DFT results

Within r²SCAN, Mo on Si's site at the Si core of the 90° Shockley partial in SiC [F-43m] (Burgers vector 1/6⟨112⟩, line along ⟨110⟩, glide plane (111), core structure: glide set, with the double-period reconstruction, one defect per 12.3 Å of line) (remark: not checked against measurements) is found to have a transition level above the bulk valence band (+1/0, at the core) of 0.89 eV, a transition level above the bulk valence band (+2/+1, in the bulk) of 0.38 eV and a transition level above the bulk valence band (+1/0, in the bulk) of 0.94 eV. Within HSE06, N_O near the a-Al2O3/a-InGaZnO4 interface (1.4 Å into the amorphous Al2O3 from interface 2, at a site bonded to 3 Al) (remark: one site in one model; shallow levels aren't counted; includes a wider rearrangement of the stack; a more oxidized form may be more stable; a charge that is stable in HSE06 wasn't tried in r2SCAN) is found to have a stable charge with the Fermi level at the VBM of amorphous InGaZnO4 of 5 e and a stable charge with the Fermi level at the CBM of amorphous InGaZnO4 of -1 e. Within RPBE ΔSCF on r2SCAN+rVV10 geometries, a surface Co atom (bonded to 7 Si, and to Ti of the adsorbate; 0.5 Å below the adsorbate-free surface's top heavy atom) beside intact adsorbed TiI4 on adsorbate-free (111) surface of CoSi2 with Si/Co/Si as its top three atomic layers (coverage 0.91 per nm²) (remark: its lab check passed, but had no case like this; partly dissociated, with a bond stretched by over 18%; its calibration, in a metal, may not carry over; at best metastable, as a reacted form is lower) is found to have a core-level Co 2p3/2 binding energy (from the Fermi level, calibrated to one measured line) of 778.86 eV. AlI3 adsorbed on Al/Co-terminated CoAl(110) precovered with 6.6 Cl per nm² (0.91 nm² cell) was studied in RPBE//rev-vdW-DF2 (remark: the same calculation in rev-vdW-DF2 missed its lab check on clean surfaces; the layer rearranges into a higher form than its reference, and a lower one may exist; an adsorbate has partly split; it may split as it lands; a ligand has nearly left the adsorbed molecule), where its change in adsorption energy from the clean surface (positive if weaker) equals 2.40 eV.